Calculated properties

At the r2SCAN+rVV10 level, K2SrNpBr8 (P2/m) shows a CBM effective mass of 19.00 m_0.